First-principles data

V_Ni (q = 0) in tetragonal Mg2Rh5NiB2 [P4/mbm, #127] (supercell of 40 atoms) was studied in r2SCAN+rVV10 (remark: doubtful), where its total spin magnetic moment of the cell equals 3.878 μB.

Sc substituting for Sr in Ba2SrCl6 [Immm] (1 in 4) was studied in DFT-PBEsol, where its total spin magnetic moment of the cell equals 1 μB and its largest on-site spin moment equals 0.782 μB.

Fe_V (10-fold site) in orthorhombic SrV3O7 [Pmmn, #59] (1 out of 12) was studied in DFT-PBEsol (remark: doubtful: the moment doesn't fit the electron count, so bands are partly filled on this k-mesh), where its total spin magnetic moment of the cell equals 14.43 μB and its largest on-site spin moment equals 3.257 μB.

Within rSCAN, Ga_Fe (site 3 of 3) in trigonal Ba3TiFe2O9 [P-3m1, #164] (1 out of 4) is found to have a total spin magnetic moment of the cell of 11 μB and a largest on-site spin moment of 4.098 μB.

H_O (site 1 of 3) in moganite (SiO2) [C2/c, #15] (1 out of 24) was studied in DFT-PBEsol, where its total spin magnetic moment of the cell equals 1 μB and its largest on-site spin moment equals 0.131 μB.

In_Mg (4-fold site) in rhombohedral RbMg4Sb3 [R-3m, #166] (1 out of 16) was studied in DFT-HSE06 (remark: doubtful), where its total spin magnetic moment of the cell equals 0.500 μB and its largest on-site spin moment equals 0.091 μB.

Within DFT-r2SCAN, Ga substituting for Ge in SnHfGe2O7 [C2] (16.7% Ga) is found to have a total spin magnetic moment of the cell of 1 μB and a largest on-site spin moment of 0.213 μB.

Zr substituting for Zn in ZnTe [P6422] (1 in 12) was studied in DFT-PBEsol (remark: doubtful: the moment doesn't fit the electron count, so bands are partly filled on this k-mesh), where its total spin magnetic moment of the cell equals 0.997 μB and its largest on-site spin moment equals 0.493 μB.

W_In in chalcopyrite CuInTe2 (25% W doping) was studied in mBEEF, where its total spin magnetic moment of the cell equals 1.083 μB and its largest on-site spin moment equals 0.841 μB.

Within DFT (LDA), V_H (q = 0) (1-fold site) in monoclinic KH3Cu2P2O8F2 [C2/m, #12] (supercell of 36 atoms) (remark: doubtful) is found to have a total spin magnetic moment of the cell of 0.000 μB and a largest on-site spin moment of 0.000 μB.

Sb_Sn in tetragonal perovskite SnTiO3 [P4mm, #99] (1 out of 8) was studied in DFT-PBEsol (remark: doubtful), where its total spin magnetic moment of the cell equals 0.107 μB and its largest on-site spin moment equals 0.011 μB.

V_Sn (q = 0) in rhombohedral SnGe3Si2N8 [R-3m, #166] (supercell of 56 atoms) was studied in DFT-PBEsol (remark: doubtful: the moment doesn't fit the electron count, so bands are partly filled on this k-mesh), where its total spin magnetic moment of the cell equals 3.408 μB and its largest on-site spin moment equals 0.308 μB.

Within AM05, Sb substituting for S (next to 6 Sr) in Sr4PbS5 [I4/mmm] (1 in 25) is found to have a total spin magnetic moment of the cell of 1 μB and a largest on-site spin moment of 0.270 μB.

Te_N in 3R beta-CuCNS [R3m, #160] (1 out of 13) was studied in vdW-DF2, where its total spin magnetic moment of the cell equals 1 μB and its largest on-site spin moment equals 0.543 μB.

A neutral Mg vacancy in a sheet of MgSn3O4 (32-atom cell) was studied in DFT-PBEsol, where its total spin magnetic moment of the cell equals 2 μB and its largest on-site spin moment equals 0.113 μB.

Hf_Nb in tetragonal LaNbO4 [I41/a, #88] (12.5% Hf doping) was studied in DFT-r2SCAN, where its total spin magnetic moment of the cell equals 1 μB and its largest on-site spin moment equals 0.119 μB.

Within N12, Fe_Mn (q = 0) (8-fold site) in tetragonal Mn5FeNi4 [P4/m, #83] (supercell of 30 atoms) is found to have a total spin magnetic moment of the cell of 62.8 μB and a largest on-site spin moment of 3.447 μB.

A neutral Cu vacancy in CuInHf2O6 [R3] (70-atom cell) was studied in r2SCAN+D3(BJ), where its total spin magnetic moment of the cell equals 1 μB and its largest on-site spin moment equals 0.156 μB.

Within DFT (LDA), V_Al (q = 0) (site 3 of 3) in hexagonal ScAl2N3 [P-6m2, #187] (supercell of 48 atoms) (remark: doubtful: the moment doesn't fit the electron count, so bands are partly filled on this k-mesh) is found to have a total spin magnetic moment of the cell of 1.685 μB and a largest on-site spin moment of 0.219 μB.

Within r2SCAN+rVV10, Co substituting for Cu (site 1 of 2) in kesterite Cu2ZnSnSe4 [I-4] (1 in 8) (remark: doubtful: the moment doesn't fit the electron count, so bands are partly filled on this k-mesh) is found to have a total spin magnetic moment of the cell of 2.409 μB and a largest on-site spin moment of 2.245 μB.

Within DFT (LDA), a neutral In vacancy (site 2 of 2) in In2Ga2S3Se [R3m] (32-atom cell) (remark: doubtful) is found to have a total spin magnetic moment of the cell of 0.000 μB and a largest on-site spin moment of 0.000 μB.

Within DFT-PBEsol, Ni_Cu in orthorhombic CaScCuSe3 [Cmcm, #63] (1 out of 6) (remark: doubtful) is found to have a total spin magnetic moment of the cell of 0.500 μB and a largest on-site spin moment of 0.281 μB.

Within DFT-HSE06, Sn_Bi in tetragonal FeBi2O6 [P42/mnm, #136] (1 out of 8) is found to have a total spin magnetic moment of the cell of 9.339 μB and a largest on-site spin moment of 3.769 μB.

Within DFT-PBEsol, Au_Pd in tetragonal Rb2PdH4 [P42/mnm, #136] (1 out of 8) is found to have a total spin magnetic moment of the cell of 0.981 μB and a largest on-site spin moment of 0.011 μB.